GFN1-xTB (tight binding) gives ordered Ge2.5Si0.5C [R3m] ((0001) biaxial strain, ε = -2%) a DOS within ~0.2 eV of EF of 0.098 states/eV per atom, a strain energy of 7.985 meV/atom and a mean in-plane stress σ∥ (positive = tensile) of -3.412 GPa.
SevenNet-0 (machine-learned potential) gives La6ZnInC2 [P4/mmm] a single-crystal elastic constant C44 of 10.10 GPa.